Computed values

According to r2SCAN meta-GGA, LiGeTaO5 (C2/c) has a density of 5.64 g/cm³, an energy above the lowest-energy combination of other phases of 8 meV atom⁻¹ and a cohesive energy per atom of 5.97 eV/atom.